DFT results

According to AM05, LaScO₂Se (Cmcm, No. 63) (remark: doubtful) has a direction-averaged hole mass mh (harmonic mean) of 0.652 m0.

At the DD-r2SCANH level, CaAgTeF (P4/nmm, No. 129) (+0.5% [001] uniaxial strain) shows a calculated bandgap of 2.54 eV.

At the r²SCAN level, cesium tetrafluoromanganate(II) (I4/mmm, No. 139) (remark: not the ground state) shows a stiffness matrix element C33 of 58.82 GPa, a stiffness matrix element C44 of 9.52 GPa, a highest spin magnetic moment among all atomic sites of 4.404 Bohr magnetons, a ν_VRH of 0.319, a longitudinal acoustic velocity (polycrystalline average) of 3.504 km s⁻¹ and a polycrystalline transverse sound velocity of 1.805 km s⁻¹.

According to vdW-DF, Zr₃NbGa₂C₂ (P-3m1, No. 164) (P-3m1 ordered phase, 17% dissimilar pairs) has a D(E) averaged from about 0.4 eV below to about 0.4 eV above EF of 0.382 states/eV per atom.

According to r²SCAN, UPtP2 (P4/nmm) (remark: doubtful) has a volume of 17.4 A^3/atom.

According to r²SCAN, Ag2AuCu5 (Amm2) (at 15 GPa) has a D(E) averaged from about 0.2 eV below to about 0.2 eV above EF of 0.257 states/eV per atom.

At the r²SCAN level, ordered CdSe₀.₃₇₅Te₀.₆₂₅ (P3m1, No. 156) shows a ρ of 5.609 g/cm^3, an average nearest-neighbor distance of 2.737 angstrom, a cell length a of 4.526 angstrom, a c of 29.61 angstrom and a Cd-site bond length averaged over the 4 nearest neighbours of 2.775 angstrom.

According to GGA-PBEsol, hexagonal lanthanum oxysulphide has a lowest zone-center optical phonon frequency (negative if imaginary) of 105.5 cm⁻¹.